Computed values

crystal, space group, case, functional, remark, substitution energy E_sub [eV]
delta-MoN, P6_3mc, "Sc_Mo defect (site 1 of 2), 1 in 16", DFT-r2SCAN, doubtful: a reported test of magnetic order or of stability may not show what is said of it, -2.35
Pd3Te4, I41/amd, "Cu substituting for Pd (4-fold site), 1 in 12", r2SCAN+rVV10, -, 0.55
CuSbSnS4, Imma, "Ti_Sn defect, 1 in 4", DFT-PBEsol, -, -2.94
NaCl-type InTe, -, "Al_In defect, 1 in 16", r2SCAN+SOC, doubtful: it includes the strain energy of another functional's geometry, 0.38
SnPtS3Se, C2/m, "Bi_Pt defect, 1 in 8", DFT-r2SCAN, -, 1.19
Sc2Pd3Al, P-3m1, "Cd_Al defect, 1 in 8", GAM, doubtful: it includes the strain energy of another functional's geometry, 0.67
Ti2NbMo3, C2, "Cr_Mo defect (next to 6 Mo, 4 Nb and 4 Ti), 1 in 12", DFT-PBEsol, -, 0.47
LiBa5Nb4O15, R-3m, "Ta_Nb defect (3-fold site), 1 in 4", DFT-HSE06, doubtful: it includes the strain energy of another functional's geometry, -0.57
Ti4GaN2, Cmcm, "Al_Ga defect, 1 in 6", SevenNet-0 (machine-learned potential), -, 0.39
Ti2Ni, Fd-3m, "Nb_Ti defect (6-fold site), 1 in 16", DFT-PBEsol, -, 0.51
monoclinic Ag2CO3, -, "Be_C defect, 1 in 6", DFT-PBEsol, -, -0.39
BaYAgTe3, Cmcm, "Sb substituting for Te (3-fold site), 1 in 18", DFT-PBEsol, doubtful, 1.66
In3AlAs4, Pm, "Zn substituting for Al (site 1 of 2), 1 in 4", r2SCAN+D3(BJ)-ATM, doubtful, 1.08
Ba2MgAg3Sn4, C222, "Al substituting for Sn (site 1 of 3), 1 in 12", DFT-r2SCAN, -, 0.34
K2HZnSbS4, P-1, "Sr_K defect (9-fold site), 1 in 8", DFT-r2SCAN, "doubtful: a missing or small moment may come from starting with too little spin, or none", -0.30
Na2PtTe2, Cmc21, "I substituting for Te (5-fold site), 1 in 12", r2SCAN+rVV10, doubtful: it includes the strain energy of another functional's geometry, 0.48
Nb3Rh, Pm-3n, "Ti_Nb defect, 1 in 24", DFT (LDA), doubtful: it includes the strain energy of another functional's geometry, -0.45
Ba5Au2Bi, Fmmm, "Rb_Ba defect (14-fold site), 1 in 20", DFT-PBEsol, -, 0.59
Ag2V3S6Te, P-62m, "Cu_Ag defect, 1 in 6", PET-OMAD-S (machine-learned potential), -, 0.36
Cd3ZnS4, P-4m2, "Ga_Cd defect (site 2 of 2), 1 in 12", DFT-r2SCAN, -, 1.06
CrTi2MoN4, P3m1, "Co substituting for Cr, 1 in 4", DFT-r2SCAN, doubtful: it includes the strain energy of another functional's geometry, 1.14
Ba2TiMoO6, I4/mmm, "S_O defect, 1 in 18", DFT-HSE06, "doubtful: the cells may differ in a second way, such as a distortion that only some of them made, so their differences needn't come from the stated change", 3.70
RbGeF2Cl, P2_1/m, "Te_Cl defect, 1 in 6", PBEsol+D3(BJ), doubtful: it includes the strain energy of another functional's geometry, 2.94
hexagonal TiB2, -, "Zn_Ti defect, 1 in 8", DFT (LDA), doubtful: it includes the strain energy of another functional's geometry, 5.35